DFT results

Within r2SCAN, an O atom (bonded to 4 In; 3.59 Å from the defect) at an O vacancy (charge 0; the missing O was bonded to 1 In and 2 Zn; nearest metals Zn at 1.9 Å, In at 1.9 Å, Zn at 2.3 Å, Ga at 2.8 Å and Ga at 3.0 Å) in non-crystalline InGaZnO4 (remark: not checked against measurements; a learned potential made the glass; with the core hole its sign may differ) is found to have an initial-state O 1s binding-energy shift (relative to its element's mean in the defect-free film) of -0.20 eV and an initial-state O 1s binding-energy shift (relative to the same atom without the defect) of -0.20 eV.

An O atom (bonded to 3 In and 1 Ga; 3.32 Å from the defect) at interstitial H (charge -1; as H on metal; nearest metals In at 1.9 Å, Zn at 2.0 Å, In at 2.0 Å, Ga at 3.2 Å and In at 3.5 Å) in amorphous In-Ga-Zn oxide (In:Ga:Zn = 4:1:1) was studied in r2SCAN (remark: not checked against measurements; a learned potential made the glass; usually not the lowest form at this charge; without the cell's charged background, about 0.2 eV higher per unit of positive charge; with the core hole its sign may differ), where its initial-state O 1s binding-energy shift (relative to its element's mean in the defect-free film) equals -0.29 eV and its initial-state O 1s binding-energy shift (relative to the same atom without the defect) equals 0.01 eV.